MnAs$_{2}$O$_{6}$ (P$\bar{3}$1m, No. 162) | r2SCAN+rVV10 | largest atomic magnetic moment 4.28 Bohr magnetons | volume magnetization μ$_{0M}$ 0.00 T | min(E$_{non}$-FM) − E$_{FM}$ -8 meV per magnetic atom
Mn$_{3}$HF$_{5}$ (Pmn2$_{1}$, No. 31) | r2SCAN+U (remark: the magnetic order is undecided) | largest atomic magnetic moment 4.09 Bohr magnetons | volume magnetization μ$_{0M}$ 0.00 T | min(E$_{non}$-FM) − E$_{FM}$ -22 meV per magnetic atom